Calculated properties

the hafnium cobalt ruthenium boride Hf₂CoRu₅B₂ (No. 127) was studied in r²SCAN, where its N(E_F) with SOC equals 0.41 per eV per atom and its atomization energy per atom with SOC equals 6.52 eV/atom. Within r2SCAN+rVV10, Cu₂AgTeSe₄ (No. 121) is found to have a N(E_F) with SOC of 0.61 per eV per atom.